First-principles data

We ran HSE06 hybrid DFT on a substitutional Ga impurity in silicon (lowest-energy configuration for each charge state) and found that its relaxation volume (charge -1, Fermi level at the valence band top) is 3.3 Å³, its relaxation volume (charge -1, Fermi level at the conduction band bottom) is 6.1 Å³, its slope of the formation energy with tensile biaxial strain in the (001) plane (charge -1, Fermi level at the valence band top) is -25 meV/% and its slope of the formation energy with tensile strain under uniaxial stress along [110] (charge -1, Fermi level at the valence band top) is -12 meV/%.
When the gas-phase dissociation TiCpBr3 → TiCpBr2 + Br is calculated with B2GP-PLYP-D3(BJ)//ωB97X-D3(BJ) (remark: not checked against measurements), the bond dissociation energy at 0 K is 3.31 eV.
We ran r2SCAN meta-GGA on polar orthorhombic (Pca21) HfO2 with Ti on 6.25% of the cation sites ((111) epitaxial film, biaxial strain of 0%, alloy modelled by one Hf30Ti2O64 SQS, spatially uniform switching by oxygen transit through the metal planes, via Pbcm) (remark: not checked against measurements) and found that its switching barrier is 168.7 meV per formula unit, its energy of the reversed state relative to the start, with the dopants left in place is 0.1 meV per formula unit and its spontaneous polarization (half the charge switched along c) is 70.7 μC/cm².
When the aqueous half-reaction [MoF5(OH)]⁻ + H⁺ + e⁻ ⇌ [MoF5(H2O)]⁻ is calculated with PBE0-D3(BJ)/SMD//B3LYP-D4 with no outer waters (remark: the same calculation in ωB97M-V/SMD missed its lab check; the method's mean absolute error on like measurements is 0.38 V), the standard reduction potential vs SHE is 0.46 V.
We ran HSE06 (relaxed in HSE06) on nitrogen incorporated in place of oxygen in an amorphous oxide of In, Ga and Zn in the atomic ratio 2:1:3 (3-fold O site, pre-defect distances 1.88/1.92 Å to Zn and 2.04 Å to In) (remark: a learned potential made the glass; not checked against measurements, and a related check on crystals missed; one site in one model; includes a lasting rearrangement of the glass) and found that its transition level below conduction band (+1/0) is -0.13 eV, its transition level above valence band (+1/-1) is 2.29 eV and its transition level above valence band (+1/0) is 2.44 eV.
When gaseous ZnC7H16O in the saturated vapor over solid Zn4(OCH2tBu)4(Et)4 (molecular crystal, SG P42/n, 2 f.u./primitive cell) is calculated with r2SCAN-D4//rev-vdW-DF2 (remark: the same calculation in rev-vdW-DF2 missed its lab check on differences between like compounds; melting and decomposition are ignored; this method overstates metal-organics' vapor pressures, on average over tenfold; a very soft mode may overstate the entropy and pressure), the mole fraction (at the temperature where the vapor pressure is 1 Torr) is 0.010.
We ran DFT (PBEsol) on Ag at the (221)[1-10] Σ9 STGB of fcc Cu (1.3 solutes per nm² of boundary) (remark: the same calculation in r2SCAN missed its lab check) and found that its segregation energy from its most stable site in bulk Cu (negative if bound) (most stable site) is -0.22 eV.
We ran ωB97M-V/SMD//B3LYP-D4 with 12 explicit outer waters on [Ru(S2O3)(H2O)5]+ in water (octahedral, doublet, ligand bound by 1 S; ligand, in any protonation state: thiosulfate) and found that its total intrinsic atomic orbital charge on the outer waters is 0.51 e.
When the isolated neutral Be–N diatomic system (lowest-lying state found, central collision (b = 0), energy in the centre-of-mass frame) is calculated with scalar-relativistic PBE0 (remark: not checked against measurements), the distance of closest approach (at 1000 eV) is 0.170 Å and the distance of closest approach (at 3000 eV) is 0.0836 Å.
We ran ωB97M-V//r2SCAN+rVV10 on tricarbonyl(trimethylenemethane)ruthenium adsorbed on a full inhibitor layer of CF3COOH (bound by CF3COOH + NH2* → C2O2F3* + NH3; 3.4 per nm²), less one molecule per cell, on a-Si3N4 with 4.3 NH2/nm² and 4.3 NH/nm² (1.16 nm² periodic slab model) (remark: not checked against measurements; one patch of a glass that a learned potential made; the slab has a lower form) and found that its molecular adsorption energy (negative if bound) is -0.78 eV.
We ran r2SCAN + dilute-defect thermodynamics with r2SCAN vibrations on a Ni vacancy in orthorhombic Al3Ni5 (space group #65) (..2/m site of multiplicity 4, lattice parameters b > a) (remark: this method missed its lab check on diffusion in compounds) and found that its log10 of the equilibrium concentration per lattice site at 400 °C (stoichiometric crystal) is -9.3, its log10 of the equilibrium concentration per lattice site at 400 °C (0.2 at.% excess Al) is -8.8 and its log10 of the equilibrium concentration per lattice site at 400 °C (0.2 at.% excess Ni) is -9.8.
We ran r2SCAN-D4//ωB97X-D3(BJ) on the gas-phase ion-pair formation e⁻ + IrH → Ir⁺ + H⁻ + e⁻ (remark: not checked against measurements; includes a large, rough spin-orbit shift; a ground state's spin is unsure) and found that its thermochemical threshold energy at 0 K is 11.29 eV.
We ran PBE0-D3(BJ)//ωB97X-D3(BJ) on the reactant complex of the gas-phase insertion Pt(CH3)3Cp + SiH2 → Pt(SiH2CH3)(CH3)2Cp (spin-zero state) (remark: not checked against measurements) and found that its enthalpy at 298 K relative to the separated reactants is -34.3 kJ/mol.
We ran r2SCAN meta-GGA on Sb incorporated on the Si sublattice in orthorhombic titanium disilicide (space group #70) (cell axes in order of increasing length a, b, c) (remark: not checked against measurements) and found that its formation energy relative to that of Sb's most stable site (extreme Ti-rich limit, where a native defect costs no energy) is 0.00 eV, its formation energy relative to that of Sb's most stable site (extreme Si-rich limit, where a native defect costs no energy) is 0.28 eV and its formation energy relative to that of Sb's most stable site (chemical potentials midway between their two extremes) is 0.00 eV.
We ran HSE06 on r2SCAN geometries on an O atom (bonded to 1 In and 3 Zn; 2.96 Å from the defect) at an O vacancy holding one H (charge -1; as H on metal; the missing O was bonded to 1 In and 3 Zn; nearest metals Zn at 1.5 Å, Zn at 1.7 Å, Zn at 1.8 Å, Zn at 2.6 Å and Zn at 2.9 Å) in amorphous In-Zn-O with In:Zn = 1:3 (remark: such values missed their lab check; a learned potential made the glass; metals trap two of the electrons, and in HSE06 such forms are almost never as stable as charge +1; the sign means little, as η is near 1) and found that its quadrupole coupling C_Q of ¹⁷O is -1.63 MHz.
We ran r2SCAN+rVV10//rev-vdW-DF2 on the reaction Al(Me-amd)(C2H5)2* → Al(C2H5)2* + Me-amd* on Al-terminated θ-CuAl2(001) (Me-amd: N,N'-dimethylacetamidinate) (remark: this method puts whole depositions too far uphill) and found that its reaction energy (each species adsorbed separately) is 0.23 eV.
When gaseous TaCl3(OH) (name: trichloro(hydroxo)tantalum) is calculated with B2GP-PLYP-D3(BJ)//ωB97X-D3(BJ) (remark: not checked against measurements), the vertical ionization energy is 7.33 eV, the adiabatic ionization energy is 6.59 eV, the vertical electron affinity is 0.79 eV, the adiabatic electron affinity is 1.53 eV and the anion vertical detachment energy is 2.43 eV.
We ran rev-vdW-DF2//r2SCAN+rVV10 on the reaction Ni(acac)2* → Ni vacancy + Ni(acac)2(g) at a top Ni atom (originally bonded to 5 Cl) on NiCl2 (10-14) (in-plane supercell area: 1.44 nm2) (remark: not checked against measurements; another spin state is close in energy; its electronic state is in doubt) and found that its desorption energy of the etch product is 1.15 eV.
When titanium-doped wurtzite Al0.75Sc0.25N (12.5% of the cation sites) with 4.17% compensating cation vacancies (zero external stress, random alloy modelled by one Al28Sc12Ti6N48 SQS, no domain walls) is calculated with DFT (PBEsol) (remark: the same calculation in r2SCAN+rVV10 missed its lab check; uncertain, as one strain is very soft; functionals disagree widely), the piezoelectric constant d33 is 104.1 pm/V.
When the isolated neutral Ru–I diatomic system (unrestricted formalism, lowest electronic state obtained) is calculated with scalar-relativistic r2SCAN, the net number of unpaired spins (1.5 Å apart) is 1, the net number of unpaired spins (1.6 Å apart) is 3, the net number of unpaired spins (1.8 Å apart) is 3, the net number of unpaired spins (2 Å apart) is 3, the net number of unpaired spins (2.2 Å apart) is 3 and the net number of unpaired spins (2.4 Å apart) is 3.
When one tungsten atom on free-standing graphene with a six-atom hole (one ring) whose 6 rim atoms are replaced by oxygen is calculated with rev-vdW-DF2 on r2SCAN+rVV10 geometries (remark: the same calculation in r2SCAN+rVV10 missed its lab check), the binding energy (at its deepest site, against the free atom, positive if bound) is 1.15 eV, the energy relative to the free atom (at the transition state for passing through) is 0.00 eV, the energy relative to an adatom on the pristine sheet (at its deepest site) is -0.47 eV and the energy relative to an adatom on the pristine sheet (at the transition state for passing through) is 0.68 eV.
We ran r2SCAN ΔSCF on a Ta atom (bonded to 6 N at 2.20 to 2.28 Å; 4.4 Å into the electrode from the electrode's outer plane) in a stack of TaN(001)/amorphous HfO2/TaN(001) with an excess of 4.8 O atoms nm⁻² (remark: atoms' shifts narrowly missed their lab check; one small model of the interface; the stack has a lower, rebuilt form) and found that its difference of the Ta 4f binding energy from that of gaseous TaF5 (the solid's counted from the Fermi level, and the gas's from the vacuum level) is -11.88 eV and its core-level Ta 4f binding-energy shift (relative to the mean line inside the electrode) is -0.02 eV.
We ran rev-vdW-DF2 on Al(C2H5)3Cl* → Al(C2H5)3* + Cl* on the Al-terminated Al3Ta(110) surface (remark: this method missed its lab check; the barrier may be too low, as DFT didn't follow the whole path) and found that its activation barrier from the adsorbed reactant is 0.48 eV.
We ran optB88-vdW//rev-vdW-DF2 on CHC* → CH* + C* on Ir(211) (remark: the same calculation in rev-vdW-DF2 missed its lab check) and found that its activation barrier from the adsorbed reactant is 1.31 eV.
When the reaction NbH3Cp2* → NbH2Cp2* + H* on Si-terminated NbSi2(10-12) precovered with 4.9 I per nm² (periodic surface cell of 2.05 square nanometres) is calculated with harmonic transition-state theory on rev-vdW-DF2 (remark: this method missed its lab check on clean surfaces' barriers; the surface itself rearranges; the barrier may be far too high, as the path may not begin at the reactant's lowest pose; the layer rearranges into a higher form than its reference, and a lower one may exist; may be too fast, as any rise to the separated fragments isn't counted), the log10 of the forward rate constant in s⁻¹ (200 °C) is -7.4, the log10 of the forward rate constant in s⁻¹ (300 °C) is -4.1 and the log10 of the forward rate constant in s⁻¹ (400 °C) is -1.8.
When the gas-phase dissociation MoO2Cl2(NHMe2)⁺ (in loosely held pieces) → MoO2Cl2⁺ + HNMe2 is calculated with ωB97M-V//ωB97X-D3(BJ) (remark: not checked against measurements), the dissociation energy at 0 K is 4.00 eV.
When Cu incorporated on the Ti sublattice in tetragonal strontium titanate (charge -1, spin 1, about C1 symmetry, nucleus: Sr with 12 O at 2.67 to 2.87 Å, 3.34 Å from the atom with the most spin, mean of 6 alike) is calculated with DD-PBE0 on HSE06 geometries (remark: some of the distortion may be the host's own; the isotropic part lacks core polarization), the isotropic ⁸⁷Sr hyperfine coupling a is 0.47 MHz and the axial ⁸⁷Sr hyperfine coupling b (A∥ = a + 2b) is -0.04 MHz.
We ran ωB97M-V//ωB97X-D3(BJ) on gaseous B(SiH3) (name: (silyl)boron) (remark: not checked against measurements) and found that its anion vertical detachment energy is 1.06 eV.
We ran LAK on r2SCAN geometries on an H atom (neighbours In at 1.89 Å (which has 5 O), In at 1.94 Å (4 O); nearest O at 2.62 and 2.94 Å) at an O vacancy holding two H (charge 0; as two H on metals; the missing O was bonded to 2 In and 2 Zn; nearest metals In at 2.2 Å, In at 2.2 Å, Zn at 2.6 Å, Zn at 3.1 Å and In at 3.7 Å) in a-InGaZnO (In:Ga:Zn = 2:1:2) (remark: such values missed their lab check, which had only other elements; a learned potential made the glass) and found that its quadrupole coupling C_Q of ²H is 0.066 MHz and its field-gradient asymmetry η is 0.09.
When the gas-phase DEA process e⁻ + Ir(PF3) → Ir + PF3⁻ is calculated with B2GP-PLYP-D3(BJ)//ωB97X-D3(BJ) (remark: not checked against measurements; includes a large, rough spin-orbit shift), the thermochemical threshold energy at 0 K is 3.13 eV.
We ran optB88-vdW//rev-vdW-DF2 on the reaction Pt(PF3)4* → Pt(PF3)3* + PF3* on Si-terminated PtSi(011) (axes b < a < c) (remark: this method puts whole depositions too far uphill) and found that its reaction energy (each species adsorbed separately) is -0.74 eV.
When the reaction MoOF4 → MoOF3* + F* at a full inhibitor layer of butanethiol (bound by BuSH → C4H9S* + ½ H2; 5.6 per nm²) on TiN(100) (clean surface) (1.78 nm² supercell, gas pressure 10 Pa) is calculated with transition-state theory on rev-vdW-DF2//r2SCAN+rVV10 (remark: not checked against measurements; from a constrained structure, not a true saddle; its electronic state is in doubt; other bonds change too; the adsorbed precursor is ionized, so this holds only at about one per cell; the inhibitors move aside, over an unknown barrier; the reference layer relaxed to a lower form; the top may be a constrained point on the way into the layer; with estimated vibrations), the log10 of the net rate per site in s⁻¹, ignoring competing reactions (250 °C) is -10.2, the log10 of the net rate per site in s⁻¹, ignoring competing reactions (400 °C) is -8.1 and the log10 of the net rate per site in s⁻¹, ignoring competing reactions (550 °C) is -8.7.